According to PBEsol on rescaled r2SCAN geometries, a free-standing 3.04 nm thick (110) film of NiAl (Pm-3m) (15 atomic layers, with 8.6 F atoms/nm² adsorbed in an ordered layer on the top face, 300 K, current along [1-10]) (remark: not checked against measurements) has a ballistic Landauer conductance per unit width at μ − E_F = -0.2 eV of 34.1 G₀/nm, a ballistic Landauer conductance per unit width at μ − E_F = -0.1 eV of 33.6 G₀/nm, a ballistic Landauer conductance per unit width at μ − E_F = +0.1 eV of 32.0 G₀/nm and a ballistic Landauer conductance per unit width at μ − E_F = +0.2 eV of 32.5 G₀/nm.
At the optB88-vdW//r2SCAN+rVV10 level, the reaction Hf(NO3)4 → HfN4O12* (with its ring open) at a full inhibitor layer of acetic acid (bound by AcOH → C2H3O2* + ½ H2; 7.6 per nm²) on pristine Ru(0001) (1.57 nm² supercell) (remark: not checked against measurements; a product has no bond to the surface, and might desorb; includes a rearrangement of the surface; the inhibitors move aside, over an unknown barrier) shows a final-state energy with products adsorbed, relative to reactants at infinite separation of -2.48 eV.
At the a collision-limit estimate on CCSD(T)//PBE0-D3(BJ) with Lindemann falloff level, the gas-phase reaction Ir(CH2CHCHCH2)Cp → Ir(CH2CHCHCH)Cp + H (remark: not checked against measurements) shows a decadic logarithm of the maximum rate coefficient in s⁻¹ at 300 °C in 100 Pa of N₂ of -20.2.
At the r2SCAN ΔSCF on r2SCAN+rVV10 geometries level, an N atom (bonded to 2 C, and to Hf of the surface) of intact adsorbed imidazole on amorphous HfO2 with 6.7 OH per nm² (coverage 0.84 per nm²) (remark: its lab check passed, but had no case like this; one small patch, and a learned potential made the glass) shows a N 1s BE (vs. E_vac of the adsorbate-free surface, one-point calibration to experiment) of 404.02 eV.
At the vdW-DF2 level, SF6 adsorbed on bare Co(0001) (coverage 1.19 per nm², reacted: split into SF4 (on Co) and 2 × F (on Co), 2 S-F bonds opened) (remark: the same calculation in r2SCAN+rVV10 missed its lab check; other products may be lower) shows an energy change on reactive adsorption of the gas-phase molecule (negative if exothermic) of -3.71 eV.
According to B2GP-PLYP-D3(BJ)//ωB97X-D3(BJ), the gas-phase dissociation Ru(NMe2) → Ru + NMe2 (remark: not checked against measurements; an atom's spin-orbit lowering may be too small) has a ΔE_diss(0 K) of 2.30 eV.
According to rev-vdW-DF2, the reaction CH2CH* → CH2* + CH* on Mo(321) (remark: this method missed its lab check; the barrier may be too low, as DFT didn't follow the whole path) has a transition-state energy relative to the adsorbed reactant of 0.80 eV.
At the ωB97M-V//r2SCAN+rVV10 level, iPrOH adsorbed on hydroxylated anatase TiO2(001), with 4.7 terminal OH per nm² (0.78 intact molecules per nm²) (remark: not checked against measurements; the real surface's reconstruction is left out) shows an energy of adsorption, negative when adsorption is favorable of -0.96 eV.